Simulation summary

Task: estimate the DFT (r2SCAN) result for the (010) surface of BaVS3 (Cmc21) (ending in S over Ba, from the bulk band edges).
Answer: ionization potential 3.98 eV

Q: What does DFT (r2SCAN) give for the (100) Al18Mg3V2 surface (Fd-3m) (terminated by 2 Al, with 4 Al (out of MgAl4) and 2 Al beneath and, on the other side, terminated by Mg (out of MgAl4), with 4 Al beneath)?
A: The average surface formation energy is 1.25 J m-2 and the half the trace of the mean surface stress tensor (tensile positive) is 2.0 N/m.

Q: What does DFT (r2SCAN) give for the (10-1) surface of La4Ni2Zn3 (P2/m) (ending in Ni over La)?
A: The work function φ is 2.79 eV.

Q: What does DFT (r2SCAN) give for a neutral V vacancy in VNiSi (Pnma) (V-rich)?
A: The formation energy E_f is 2.32 eV.

Q: What does hybrid DFT (HSE06) give for a Pd monovacancy in PdSe (palladium(II) selenide) (P42/mbc) (8h position, fractional coordinates 0.23, 0.36, 0) (remark: further charges may be stable)?
A: The (-2/-1) level relative to the valence band maximum is 0.72 eV and the (-2/-1) level's depth below the conduction band minimum is 0.20 eV.

Task: estimate the DFT (r2SCAN) result for a random alloy of Nb0.5Tb0.5B2 (P6/mmm).
Answer: avg. NN spacing (Nb–B) 2.55 angstrom and avg. NN spacing (Tb–B) 2.60 angstrom

Task: estimate the DFT (r2SCAN) result for the (11-20) Co12Hf2P7 surface (P-6) (CoP-terminated, with P beneath and, on the other side, Co-terminated, with Hf2P, Co, CoP and CoP beneath).
Answer: average surface formation energy 2.44 J m-2 and half the trace of the mean surface stress tensor (tensile positive) 1.3 N/m

Q: What does DFT (r2SCAN) give for the Pd_Te + Te_Pd antisite pair in Pd3Te2 (Cmcm) (charge: 0)?
A: The formation energy of a close antisite pair is 2.34 eV.

Task: estimate the r²SCAN+rVV10 result for a small hole polaron in K2SeBr6 (potassium hexabromoselenate) (P4/mnc).
Answer: trapping energy E_trap 0.42 eV, E_t − E_v 1.68 eV and distortion energy E_dist 1.26 eV

Task: estimate the DFT (r2SCAN) result for the Mo_N + N_Mo antisite pair in WC-type molybdenum mononitride (P-6m2) (charge: 0) (remark: ends as another defect, in which an exchanged atom lies far from the site that it was given).
Answer: formation energy of a close antisite pair 7.41 eV

Q: What does DFT (r2SCAN) give for the (001) surface plane of SrFe2As2 (Sr-122) (I4/mmm) (terminated by a half layer of Sr, with As beneath)?
A: The work function φ is 1.23 eV.

Q: What does r²SCAN+rVV10 with HSE06 band edges give for a S monovacancy in Ag2In2STe3 (C2) (under the most favorable growth conditions for the defect)?
A: The E_f(q = +2, E_F = E_VBM) is 1.19 eV, the E_f(q = 0, E_F = E_VBM) is 1.09 eV, the E_f(q = -1, E_F = E_VBM) is 2.10 eV and the E_f(q = -2, E_F = E_VBM) is 3.34 eV.